Crystal; Theory; Remark; Cahill–Pohl κ_min at 300 K [W/mK]; High-temperature limit of the Cahill-Pohl minimum thermal conductivity [W/mK]; Longitudinal elastic wave speed [km/s]; Shear sound velocity [km/s]
amorphous In71Ga16Mg13 oxide; r2SCAN+rVV10; a learned potential made the glass; 0.93; 1.0; 5.07; 2.56
amorphous Ta₀.₉Si₀.₁O₂.₄₅; r2SCAN+rVV10; a learned potential made the glass; 0.75; 0.81; 3.99; 2.28
amorphous Si₀.₆₄B₀.₃₆ (2.424 g/cc); r2SCAN+rVV10; a learned potential made the glass; 1.3; 1.7; 8.62; 4.99
amorphous Zn₀.₆₄Sn₀.₃₆O₁.₃₆; r2SCAN+rVV10; a learned potential made the glass; 0.95; 1.1; 5.05; 2.56
amorphous Ge27Se56Te17; r2SCAN+rVV10; "a learned potential made the glass; its conductivities tend to be high"; 0.24; 0.25; 2.11; 1.17
amorphous Bi61Ta39 oxide; r2SCAN+rVV10; a learned potential made the glass; 0.56; 0.58; 3.21; 1.68
amorphous Sn₀.₄₅Zn₀.₂₁Ga₀.₂Zr₀.₁₄O₁.₆₉; r2SCAN+rVV10; a learned potential made the glass; 1.0; 1.2; 5.55; 2.86
amorphous Hf₀.₇Ta₀.₃O₂.₁₅; r2SCAN+rVV10; a learned potential made the glass; 0.87; 0.95; 4.57; 2.39
amorphous La₀.₃₇Hf₀.₃₄Al₀.₂₉O₁.₆₇; r2SCAN+rVV10; a learned potential made the glass; 0.85; 0.94; 4.81; 2.48
amorphous Sb5Se95; r2SCAN+rVV10; "a learned potential made the glass; its conductivities tend to be high"; 0.22; 0.22; 1.96; 1.02
amorphous B–C–H (11 at.% B, 56 at.% C and 33 at.% H, 2.242 g/cc); r2SCAN+rVV10; "a learned potential made the glass; the glass is under strong stress"; 2.0; 4.3; 12.1; 6.85
amorphous AlHfOxNy (Al:Hf = 57:43, O:N = 95:5); r2SCAN+rVV10; a learned potential made the glass; 1.1; 1.3; 5.78; 3.13
amorphous Ti70Nb30 oxide; r2SCAN+rVV10; a learned potential made the glass; 1.1; 1.2; 5.76; 3.08
amorphous Ti₀.₃Nb₀.₂₆Ta₀.₂₄Hf₀.₂O₂.₂₅; r2SCAN+rVV10; a learned potential made the glass; 0.88; 0.97; 4.71; 2.52
amorphous Ge₂₁Sb₂₅Se₅₄; r2SCAN+rVV10; "a learned potential made the glass; its conductivities tend to be high"; 0.29; 0.30; 2.42; 1.32
amorphous Ti67Ta28Pb5 oxide; r2SCAN+rVV10; a learned potential made the glass; 0.96; 1.1; 4.92; 2.66
amorphous Ge₃₃S₃₇Se₃₀; r2SCAN+rVV10; "a learned potential made the glass; its conductivities tend to be high"; 0.30; 0.31; 2.46; 1.39
amorphous Hf₀.₅₉Y₀.₃₁Ta₀.₁O₁.₈₉₅; r2SCAN+rVV10; a learned potential made the glass; 0.89; 0.99; 4.78; 2.47
amorphous Hf₀.₆Ti₀.₄O₂; r2SCAN+rVV10; a learned potential made the glass; 0.99; 1.1; 5.18; 2.66
amorphous Al₀.₅₁Si₀.₂₅Zr₀.₂₄O₁.₇₄₅; r2SCAN+rVV10; a learned potential made the glass; 1.2; 1.4; 6.51; 3.61
amorphous Hf₀.₆₃Y₀.₂₇Si₀.₁O₁.₈₆₅; r2SCAN+rVV10; a learned potential made the glass; 0.92; 1.0; 4.93; 2.55
amorphous Ge₁₆Sb₁₆Se₆₈; r2SCAN+rVV10; "a learned potential made the glass; its conductivities tend to be high"; 0.25; 0.25; 2.13; 1.16
amorphous Ti₀.₅₅Ta₀.₄₅O₂.₂₂₅; r2SCAN+rVV10; a learned potential made the glass; 0.93; 1.0; 4.83; 2.61
amorphous Ta₀.₅₁Al₀.₃₁Nb₀.₁₈O₂.₁₉; r2SCAN+rVV10; a learned potential made the glass; 0.85; 0.93; 4.45; 2.51